crystal  symmetry  theory  remark  surface energy per unit area [J/m²]
TiSrSi4N7(10-12) slab  P63mc  r²SCAN  may be polar  1.80
MoNbKO6(110) slab  Cc  r2SCAN+rVV10  may be polar  0.88